Computed values

crystal & system & method & remark & result \\
\hline
HfO$_{2}$ (amorphous) & reaction Hf-O + H2 → Hf-H + H-O of one molecule with one Hf-O bond, reaction at one typical 2 Å bond, where the attacked Hf has 5 O ligands and the departing O binds 4 Hf at 102°, 108° and 123° to that bond & PBE0-D3(BJ) on r2SCAN+rVV10 geometries & a learned potential made the glass & calculated zone-center band gap of the bare supercell before adding the molecule 6.11 eV; calculated supercell band gap at Γ with the unreacted molecule nearby 6.15 eV \\
amorphous SiBCN containing 8 atomic percent hydrogen (modeled as Si$_{28}$B$_{24}$N$_{54}$C$_{8}$H$_{10}$) & reaction B-N + NH3 → B-NH2 + H-N of one molecule with one B-N bond, single site chosen for a low-energy product: bond length 1.51 Å, B under attack bound to 3 N, departing N bound to 1 B and 2 Si with angles of 96° and 105° to that bond & PBE0-D3(BJ) on r2SCAN+rVV10 geometries & the glass is a bond-switching model; this glass's gap and easiest reactions may be those of defects; the search may have missed a lower form & calculated electronic gap of the cell at k = 0 in the transition state (TS) 3.85 eV \\
porous methylated silica glass (SiCOH) containing two CH3 groups per three Si (modeled by Si$_{27}$C$_{18}$O$_{45}$H$_{54}$) & reaction Si-CH3 + H2O → Si-OH + CH4 of one molecule with one Si-CH3 bond, at one 1.83 Å Si–C linkage selected for a low-energy saddle point, target Si bonded to 3 O and 1 C, leaving C to 3 H and 1 Si, with Si–C–X angles of 110°, 110° and 112° & PBE0-D3(BJ) on r2SCAN+rVV10 geometries & the glass is a bond-switching model & calculated zone-center band gap of the bare supercell before adding the molecule 7.82 eV; calculated supercell band gap at Γ with the unreacted molecule nearby 7.85 eV; calculated electronic gap of the cell at k = 0 in the transition state (TS) 7.29 eV; calculated E$_{g}$ (supercell, Γ, product state) 7.83 eV \\
Ta$_{2}$O$_{5}$ (amorphous) & reaction Ta-O + H2O → Ta-OH + H-O of one molecule with one Ta-O bond, representative scissile bond of 1.81 Å, attacked Ta center 5-fold coordinated by O, departing O 2-fold by Ta with a bond angle of 141° & PBE0-D3(BJ) on r2SCAN+rVV10 geometries & a learned potential made the glass & calculated zone-center band gap of the bare supercell before adding the molecule 5.52 eV; calculated supercell band gap at Γ with the unreacted molecule nearby 5.49 eV \\
normal-density amorphous SiO$_{2}$ generated by bond switching & reaction Si-O + NH3 → Si-NH2 + H-O of one molecule with one Si-O bond, representative scissile bond of 1.61 Å, attacked Si center 4-fold coordinated by O, departing O 2-fold by Si with a bond angle of 132° & PBE0-D3(BJ) on r2SCAN+rVV10 geometries & the glass is a bond-switching model & calculated zone-center band gap of the bare supercell before adding the molecule 8.31 eV; calculated supercell band gap at Γ with the unreacted molecule nearby 6.60 eV \\
hydrogenated amorphous silicon carbide (a-SiC:H, 42 at.% H, Si$_{40}$C$_{44}$H$_{60}$ cell) & reaction Si-Si + H2O → Si-OH + H-Si of one molecule with one Si-Si bond, attack on Si bonded to 3 C and 1 Si at one representative 2.41 Å bond, displacing Si bonded to 3 C and 1 Si at 100°, 104° and 118° to the breaking bond & PBE0-D3(BJ) on r2SCAN+rVV10 geometries & the glass is a bond-switching model; the highest of 2 saddles & calculated electronic gap of the cell at k = 0 in the transition state (TS) 3.44 eV \\
hydrogenated a-SiCN containing 39 atom % H (Si$_{36}$N$_{22}$C$_{28}$H$_{54}$ supercell) & reaction Si-CH3 + H2S → Si-SH + CH4 of one molecule with one Si-CH3 bond, at one 1.87 Å Si–C linkage selected for a low-energy saddle point, target Si bonded to 1 N and 3 C, leaving C to 3 H and 1 Si, with Si–C–X angles of 111°, 111° and 112° & PBE0-D3(BJ) on r2SCAN+rVV10 geometries & the glass is a bond-switching model; the highest of 2 saddles; a higher saddle may lie on the way & calculated electronic gap of the cell at k = 0 in the transition state (TS) 5.08 eV \\
silicon-rich amorphous SiN:H containing 13 at.% hydrogen (modeled as Si$_{52}$N$_{56}$H$_{16}$) & reaction Si-N + H2O → Si-OH + H-N of one molecule with one Si-N bond, for one representative 1.71 Å Si–N bond, attacked Si coordinated by 4 N, leaving N by 3 Si, at 105° and 117° to the breaking bond & PBE0-D3(BJ) on r2SCAN+rVV10 geometries & the glass is a bond-switching model & calculated zone-center band gap of the bare supercell before adding the molecule 3.99 eV; calculated supercell band gap at Γ with the unreacted molecule nearby 4.00 eV \\
LaAlO$_{3}$ (amorphous) & reaction La-O + NH3 → La-NH2 + H-O of one molecule with one La-O bond, one 2.79 Å bond, chosen for its low-lying saddle point, between the attacked La (bonded to 6 O) and the leaving O (bonded to 4 La, at 87°, 127° and 130° to the bond) & PBE0-D3(BJ) on r2SCAN+rVV10 geometries & a learned potential made the glass; the attacked bond doesn't fully break & calculated electronic gap of the cell at k = 0 in the transition state (TS) 6.13 eV; calculated E$_{g}$ (supercell, Γ, product state) 6.09 eV \\
amorphous SiOCN with 11% H (modelled as Si40O40N18C10H14) & reaction Si-N + HF → Si-F + H-N of one molecule with one Si-N bond, at one 1.73 Å bond picked for a low transition state, with the attacked Si bonded to 3 O and 1 N, and the leaving N to 1 H and 2 Si at angles of 116° and 116° to the bond & PBE0-D3(BJ) on r2SCAN+rVV10 geometries & the glass is a bond-switching model; the highest of 2 saddles & calculated electronic gap of the cell at k = 0 in the transition state (TS) 6.08 eV \\
amorphous sp²-BN & reaction B-N + HF → B-F + H-N of one molecule with one B-N bond, single reaction site chosen for low E$_{product}$, 1.51 Å bond, first shell of attacked B: 3 N, of leaving N: 3 B, θ at N = 105° and 135° relative to the bond & PBE0-D3(BJ) on r2SCAN+rVV10 geometries & the glass is a bond-switching model; the molecule splits at another bond first & calculated E$_{g}$ (supercell, Γ, product state) 4.37 eV \\
amorphous Si4O5N2 & reaction Si-N + H2O → Si-OH + H-N of one molecule with one Si-N bond, at one 1.76 Å bond picked as typical, with the attacked Si bonded to 3 O and 1 N, and the leaving N to 3 Si at angles of 111° and 119° to the bond & r2SCAN+rVV10 & a learned potential made the glass; the highest of 2 saddles & calculated electronic gap of the cell at k = 0 in the transition state (TS) 3.92 eV \\